Simulation summary

Cd2 Mg1 Te6 Zn3 (Cm) by MACE-MPA-0+D3(BJ) (machine-learned potential) -> V/N 31.5 A^3/atom
Al1 As2 In5 Sb4 (P3m1), (0001)-plane biaxial strain: -1% by SCAN+rVV10 -> strain energy 2.370 meV/atom, average of the two in-plane principal stresses (tension taken as positive) -1.039 GPa
Mo2 W5 (R-3m) by PET-OMAD-S (machine-learned potential) -> Hill-averaged shear modulus GH 111.9 GPa, modulus of elasticity (Hill average) 297.0 GPa, C11 434.2 GPa, C12 211.3 GPa, C13 212.1 GPa, C33 435.0 GPa
Cd1 O6 Pb1 Sb2 (R3) by SCAN+rVV10 -> V/N 15.7 A^3/atom
Ca1 Pd4 Y1 Zn2 (P-6m2) by TM -> V/N 18.4 A^3/atom
NaCaLuH6 (P-6) by PET-OMat-S (machine-learned potential) -> V/N 10.9 A^3/atom
Au2 Ca1 S4 Si1 (Pmn2_1) by DD-PBE0+SOC -> calculated lowest direct band-gap energy E_dir 3.147 eV
La1 N1 Sc2 Se2 (P-3m1) by MACE-MPA-0 (machine-learned potential) (remark: without LO-TO splitting) -> highest optical phonon frequency at Γ 332 1/cm
Ba4 Se3 Te1 (I4/mmm), -0.5% strain applied along the [110] axis by GGA-PBEsol -> static dielectric constant κ 14.5
RbK3Na2As2 (P3m1), -1% uniaxial strain along [11-20] by HSE (remark: without LO-TO splitting) -> highest optical phonon frequency at Γ 164 1/cm
Cs1 Nb1 Rb2 Se3 Te1 (Cm), +1% strain applied along the [010] axis by HSE -> calculated lowest direct band-gap energy E_dir 2.626 eV
Ge1 N4 Sn1 Zn2 (I-4), +1% strain applied along the [001] axis by GGA-PBEsol (remark: without LO-TO splitting) -> highest optical phonon frequency at Γ 696 1/cm
Ca1 F6 Mn1 (R-3), -4.5% axial strain along [0001] at fixed cross-section by HSE -> net magnetic moment μ 0.38 Bohr magnetons per atom
Ge3 S1 Se2 (C2/c) by HSE -> calculated band gap 0.00 eV
Ag1 Au2 Cu2 (C2/c) by PET-OMat-S (machine-learned potential) -> Hill-averaged shear modulus GH 14.83 GPa, modulus of elasticity (Hill average) 42.80 GPa, ω_max(Γ) of the simulation cell 195.6 1/cm, ΔH_mix relative to Au4Ag (Immm) and Cu4Ag (Immm) -26.08 meV/atom, Poisson's ratio from the Hill-averaged bulk and shear moduli 0.443, speed of sound (longitudinal, polycrystalline) 3.293 km/s
B1 N4 P1 Si1 (R3) by GGA-PBEsol -> conduction-band effective mass 1.53 m_e